{"compound": "Cd7Sb2Te4", "space_group": "P4_2/nmc, No. 137", "system": "(201) face", "method": "r2SCAN+rVV10", "surface energy [J/m²]": 0.4}